Task: estimate the r²SCAN+rVV10 result for a surface O atom (bonded to Si, and to Mo of the adsorbate; 0.4 Å below the adsorbate-free surface's top heavy atom) beside the adsorbed product of the step O-Mo(NtBu)2(NMe2)* + O → O-Mo(NtBu)2(NMeCH2)* + OH (earlier: Mo(NtBu)2(NMe2)2 binds at O-H and loses NMe2 as HNMe2) on (101) face of alpha-cristobalite SiO2 carrying 4.9 hydroxyls per square nanometre as single silanols (coverage 0.61 per nm²) (remark: the product may have lower forms).
Answer: O–Si bond length 1.59 angstrom and O(surface)-Mo(adsorbate) bond distance 1.95 angstrom

Task: estimate the HSE06 at r²SCAN's lattice result for the P-O pair (P_C–O_i) in 4H-SiC (4H polytype, charge -1, Cs symmetry) (remark: the structure may be metastable in r2SCAN).
Answer: smallest bond length r(O–Si) at the defect centre 1.645 angstrom